First-principles data

r²SCAN gives the (10-12) surface of Ti4AlC3 (space group P63/mmc) a work function of 3.50 eV.
PBEsol gives In2ZnY3 (103) (space group P4/mmm) a work function of 3.66 eV.